DFT results

F5InMg [No. 15], thallium atom occupying an indium lattice site (TlIn), 1 in 4 by DD-r2SCANH -> calculated largest gap near EF 9.824 eV, calculated occupied-unoccupied gap 9.824 eV